Calculated properties

Calculations on the 99Ru Mössbauer spectrum of SrCoRuAs2 (I-4m2) with r2SCAN yield a Ru IS vs. Ru metal of -0.43 mm/s, a signed quadrupole coupling constant (QCC) of Ru of 0.12 mm/s, a principal EFG component Vzz at the Ru site of 1.52 ×10²¹ V/m² and an EFG asymmetry (Ru) of 0.00.
Calculations on the 99Ru Mössbauer spectrum of La2RuAgIn (P2_1/m) with r2SCAN yield a Ru IS vs. Ru metal of 0.00 mm/s, a signed quadrupole coupling constant (QCC) of Ru of -1.25 mm/s, a principal EFG component Vzz at the Ru site of -16.1 ×10²¹ V/m² and an EFG asymmetry (Ru) of 0.15.